First-principles data

DFT (r2SCAN) gives a nearest-neighbor Mg$_{\mathrm{Hf}}$–Nb$_{\mathrm{Hf}}$ pair in m-hafnia (remark: the host may rearrange around Mg_Hf–Nb_Hf(+1)) a metastable trap level E$_{t}$ − E$_{v}$ (+1/0) of 0.40 eV.
DFT (r2SCAN) predicts that a nearest-neighbor Sn$_{\mathrm{Ga}}$–v$_{\mathrm{O}}$ pair in monoclinic IGZO [No. 10] (modeled as an ordered alloy) has a metastable trap level E$_{t}$ − E$_{v}$ (+3/+2) of 0.07 eV and a metastable trap level E$_{t}$ − E$_{v}$ (+2/+1) of 0.12 eV.